formula & symmetry & case & functional & remark & result \\
\hline
WF3⁻ formation by electron attachment to gas-phase WF3Cl with loss of a neutral chlorine atom & - & - & CCSD(T)//ωB97X-D3(BJ) & not checked against measurements; a ground state's spin is unsure & thermochemical reaction threshold ΔE(0 K) 2.51 eV \\
CH3C* on Ir(211) & - & simulation cell of 1.09 nm² in the surface plane & rev-vdW-DF2 & - & electron work function at a surface coverage of 0.9 nm⁻² 5.14 eV; layer-averaged Bader charge of the adsorbates at a surface density of 0.9 nm⁻² -0.25 e; electron work function at a surface coverage of 2.7 nm⁻² 4.51 eV; layer-averaged Bader charge of the adsorbates at a surface density of 2.7 nm⁻² -0.23 e; electron work function at a surface coverage of 3.7 nm⁻² 4.23 eV; layer-averaged Bader charge of the adsorbates at a surface density of 3.7 nm⁻² -0.26 e \\
MoAs2 & C2/m & r2SCAN structure, axes b < c < a & r2SCAN+SOC + Boltzmann transport with a constant mean free path & the same calculation in r2SCAN missed its lab check; so anisotropic that a polycrystal's value can lie far from the mean & apparent carrier concentration from the magnitude of the mean Hall coefficient at 295 K 2.87 ×10²² cm⁻³; Hall mobility per nanometre of carrier mean free path (T = 295 K) 0.796 cm²/(V s) \\
[Hf(C6H5O7)(OH)3]2− in water & - & octahedral, singlet, ligand bound by 1 alcohol OH and 2 carboxyl O, protonated at coordinated alcohol O; ligand, in any protonation state: citrate & B3LYP-D4/C-PCM with 12 explicit outer waters & - & mean Hf–O_carboxyl distance 2.194 Å; mean bond length from Hf to the ligand's alcohol OH 2.303 Å; mean Hf–O(hydroxo) distance 2.018 Å; number of H-bonds donated to outer-shell waters 1; number of hydrogen bonds accepted from outer-sphere water molecules 11 \\
0.25 ML O(hcp)/Ru(0001)-(2×2) & - & S atom (in F3S, which has no bond to the surface; bonded to 3 F) of reacted SF6 (split into F3S (with no bond to the surface) and 3 × F (on Ru)), adsorbate coverage of 0.99 per nm² & r2SCAN ΔSCF on r2SCAN+rVV10 geometries & not checked against measurements; other products may be lower & initial-state S 2p3/2 binding energy shift (vs. S bound to 6 F in gaseous SF6, work function of the adsorbate-free surface added) -3.08 eV \\
Ge dangling bond back-bonded to three Ge atoms near the GeO2/Ge(001) interface & - & 1.5 Å into the Ge from interface 2, total charge 0, reaction: Ge• + H2 → Ge-H + H & r²SCAN & one path at one site in one model; the released atom ends up bonded, not free; not checked against measurements & relative energy of the initial state (zero: separated neutral dangling bond and H2 gas molecule) 0.30 eV; energy at the top of the minimum-energy path relative to the unreacted neutral dangling bond and isolated H2 1.61 eV; reaction energy from isolated reactants to isolated products 1.84 eV \\
SiO2 on Si0.75Ge0.25(001) strained to Si & - & Si atom (bonded to 3 O at 1.64 to 1.66 Å and 1 Si at 2.51 Å; 1.3 Å from the defect's centre; 3.7 Å into the amorphous SiO2 from the interface) at an O vacancy (charge 0; 4.5 Å into the amorphous SiO2 from the interface) in a stack & HSE06 & one small model of the interface; the alloy is an ordered stand-in & ground-state IAO charge of Si 1.40 e \\
amorphous SiO2 surface with 4.1 OH groups per nm² & - & band of the wag of CH2 bonded to two C (one mode per cell) at the reacting site after the step O-H* + Si(nPr)(OMe)3 → O-Si(nPr)(OMe)2* + MeOH, lateral cell size 1.5 nm² & PBEsol & not checked against measurements; one small patch, and a learned potential made the glass; the product may have lower forms & IR band intensity per simulation cell (electric field along the surface normal) 1.8 km/mol \\
RuAl & Pm-3m & step along [010] on the Al-ended (100) surface, unreconstructed, one layer high, from the vicinal (501) surface with terraces 14.9 Å wide, lowest-energy edge termination in PBEsol at midway chemical potentials, whose least coordinated atom is Al with 6 neighbours, with 0.5 more Al atoms per period than the crystal and its terraces would have & r2SCAN+rVV10 on rescaled PBEsol geometries & this method missed its lab check & step-edge formation energy per repeat (Δμ at the centre of the window between the elemental limits) 1038 meV; step energy per unit length at chemical potentials midway between the pure-element limits 348.2 meV/Å; step formation energy per period in the Ru-rich limit (μ_Ru of pure Ru) 1388 meV; step formation energy per period in the Al-rich limit (μ_Al of pure Al) 688 meV \\
H2PO4⁻-assisted hydrolysis of the Si–N bond in SiF3-NHSiH3 (a silicon nitride cluster model) in aqueous solution & - & microsolvated by 3 extra waters, 1 mol/L etchant, associative route & LC-ωPBE-D3(BJ)/SMD//B3LYP-D4 & this method missed its lab check & complexation free energy at 25 °C (reactant complex minus separated reactants) 18.3 kJ/mol; G_rel of the 1st TS (Si–O formation with 3-fold H transfer, 25 °C, separated reactants as reference) 18.5 kJ/mol; G_rel of the 1st intermediate (adduct, T = 25 °C, referenced to separated reactants) -18.3 kJ/mol; G(TS2) − G(separated reactants) for H transfer at 25 °C 6.7 kJ/mol; ΔG(separated reactants → adduct Int2) at 25 °C -26.7 kJ/mol; Gibbs free energy of TS3 (Si-O bond formation) relative to the separated reactants at 25 °C -2.3 kJ/mol \\
amorphous InGaZnO4 quenched at 3 K/ps & - & Zn atom (bonded to 4 O and 1 H; to 4 O without the defect; 1.94 Å from the defect) at an O vacancy holding one H (charge -1; as H on metal; the missing O was bonded to 1 In, 1 Ga and 2 Zn; nearest metals Zn at 1.6 Å, Zn at 1.9 Å, Ga at 2.2 Å, In at 2.6 Å and Ga at 3.0 Å) & r²SCAN & not checked against measurements; a learned potential made the glass; metals trap two of the electrons, and in HSE06 such forms are almost never as stable as charge +1; without the cell's charged background, about 0.2 eV higher per unit of positive charge; with the core hole its sign may differ & initial-state zinc 1s core-electron binding energy minus its mean value in the film without defects 0.28 eV; initial-state Zn 1s core-level binding energy shift relative to the same atom in the defect-free structure 0.30 eV \\
OH-terminated amorphous HfO2 (6.7 OH nm⁻²) & - & methylsilane adsorbed, lateral cell area: 1.19 nm² & transition-state theory on rev-vdW-DF2//r2SCAN+rVV10 & not checked against measurements; one patch of a glass that a learned potential made & activation energy for molecular desorption from the Arrhenius equation at 250 °C 0.38 eV; log10(k_des/s⁻¹) for molecular desorption at 150 °C 11.0; log10(k_des/s⁻¹) for molecular desorption at 250 °C 11.9; log10(k_des/s⁻¹) for molecular desorption at 350 °C 12.5; log10(k_des/s⁻¹) for molecular desorption at 450 °C 12.9 \\